Crystal & Space group & System & Theory & Remark & Lattice thermal conductivity along b at 300 K by the Boltzmann equation in r2SCAN, with one element's mass changed [W/(m K)] & Lattice thermal conductivity along c at 300 K by the Boltzmann equation in r2SCAN, with one element's mass changed [W/(m K)] \\
\hline
Cu3NiPd2O6 & Pmna, No. 53 & temperature: 300, mass of: Pd, mass: 60.0 & Boltzmann equation in r2SCAN, with Pd's mass set to 60 & without scattering by spins & 39.96 & 51.33 \\
MgBeMn2Al4Mo3O16 & P3m1, No. 156 & temperature: 300, mass of: Al, mass: 69.7 & Boltzmann equation in r2SCAN, with Al's mass set to 69.7 & without scattering by spins & 14.37 & 10.33 \\
VO & P63/mmc, No. 194 & temperature: 300, mass of: O, mass: 79.0 & Boltzmann equation in r2SCAN, with O's mass set to 79 & without scattering by spins & 31.70 & 46.87 \\
InCrS3 & R-3, No. 148 & temperature: 300, mass of: In, mass: 52.0 & Boltzmann equation in r2SCAN, with In's mass set to 52 & without scattering by spins & 6.35 & 6.26 \\
Rb2Tl2HgMn5Te8 & P21212, No. 18 & temperature: 300, mass of: Hg, mass: 54.9 & Boltzmann equation in r2SCAN+rVV10, with Hg's mass set to 54.9 & without scattering by spins & 0.29 & 0.16 \\
PdF2 & Pa-3 & temperature: 300, mass of: Pd, mass: 58.7 & Boltzmann equation in r2SCAN, with Pd's mass set to 58.7 & without scattering by spins & 10.52 & 10.52 \\